First-principles data

Q: What does r2SCAN+rVV10 give for the etch step (*Ge)2(*GeH)Ge• + CHF3(g) → (*Ge)2(*GeH)GeF + CHF2(g) (the dangling bond taking F from CHF3) on hydrogen-passivated Ge(100)-2×1 surface with one hydrogen atom on each dimer atom (1.28 nm² cell)?
A: The new Ge-F bond length in the product is 1.77 Å.

Task: estimate the r2SCAN+rVV10 result for the etch step (*Ge)(*Si)(*SiH)GeH + HF(g) → (*Ge)(*SiH)GeHF + *SiH (HF breaking the Ge-Si back bond) on (2×1) Si$_{0.5}$Ge$_{0.5}$(100) with one hydrogen atom chemisorbed on each atom of the surface dimers (at the Ge that starts bonded to H at 1.54, Si at 2.40, Si at 2.46 and Ge at 2.44 Å, whose 2.40 Å bond breaks, 1.22 nm² cell) (remark: one random arrangement of the alloy).
Answer: new Ge-F bond length in the product 1.77 Å and new Si-H bond length in the product 1.48 Å